{"formula": "rhombohedral Ti₄Ru₃ intermetallic", "sg": "R3̄", "xc": "r2SCAN", "magnetization M [μB per atom]": 0.0}